DFT results

## TaN in P-62m, Li migration by the interstitial mechanism
optB86b-vdW on r²SCAN geometries results
remark: not checked against measurements; may not be converged with the cell's size
formation energy of the highest transition state for Li migration, referenced to bulk Li: 5.65 eV